Computed values

formula & space group & functional & volume [Å³/atom] \\
\hline
EuPd2Sb2 & P4/nmm & PBE+U & 23.7 \\